Computed values

RbKAuAs (P2₁/m) / HSE06 / volume: 31.9 Å³ per atom